formula & symmetry & case & functional & remark & result & experimental value \\
\hline
In$_{2}$Te$_{2}$S & Cm, no. 8 & - & MACE-MPA-0 (machine-learned potential) & - & E$_{form}$ -0.38 eV atom⁻¹ & - \\
Ge$_{2}$SiC & P3m1, no. 156 & gallium atom occupying a germanium lattice site (next to 1 C), 1 in 18 & PBE & - & substitutional energy 0.09 eV & - \\
rock-salt lithium fluoride & - & - & r²SCAN & - & direction-averaged optical dielectric constant 1.992; orientationally averaged refractive index in the long-wavelength limit 1.411; birefringence n$_{∥}$ − n$_{⊥}$ relative to the optic axis 0.000 & electronic permittivity 1.9 (from n squared), refractive index 1.3915 (cubic, at 589 nm, 298 K) \\
CaF2-type cobalt disilicide & - & - & TPSS & - & near-Fermi-level density of states (DOS, window half-width ≈ 0.4 eV) 0.340 states/eV per atom & - \\
Mg2CdZnO4 & P3m1 & (11-20) surface, 6.7 Å film & PBEsol+D3 & - & conduction band minimum below the vacuum level 3.88 eV & - \\
BiNbCl & P3m1, no. 156 & - & PBE+D3(BJ) & - & volume per atom 22.7 A^3/atom & - \\
ordered Mg$_{0.5}$Zn$_{0.5}$Se & - & (11-20) film, about 10 Å thick, with O for the outermost Se & revPBE+D3(BJ) & - & conduction band minimum below the vacuum level 3.35 eV & - \\
BaPbTi2O6 & I4mm & - & PBE & - & calculated density 6.258 g/cm^3; average nearest-neighbor distance 2.025 Å; lattice constant a 5.501 Å; c-axis lattice parameter 9.406 Å; mean separation ⟨d⟩ between lead and its 4 closest neighbors 2.467 Å; mean separation ⟨d⟩ between barium and its 4 closest neighbors 2.773 Å & - \\
Ti2NbMoSi8 & C222 & - & r²SCAN & doubtful: it includes the strain energy of another functional's geometry & formation energy referenced to the F222 phases of TiMoSi$_{4}$ and TiNbSi$_{4}$ 3.484 meV atom⁻¹ & - \\
ZrSiC$_{2}$ & P6$_{3}$mc, no. 186 & - & PET-OMAD-S (machine-learned potential) & - & lowest optical phonon frequency at Γ (imaginary shown as negative) 55.54 cm^-1 & - \\
GeSb$_{2}$Se$_{4}$ & - & neutral antimony vacancy defect (site 2 of 2) in a sheet, 28-atom cell, from the pure elements & SevenNet-0 (machine-learned potential) & doubtful: it includes the strain energy of another functional's geometry & formation enthalpy 0.63 eV & - \\
VNb$_{3}$Ta$_{2}$N$_{6}$ & P3m1, no. 156 & oxygen atom occupying a nitrogen lattice site (site 6 of 6), 16.7% O & r²SCAN & doubtful: the moment doesn't fit the electron count, so bands are partly filled on this k-mesh & total spin moment per cell 0.899 μB; max. atomic spin moment m$_{s}$ 0.851 μB & - \\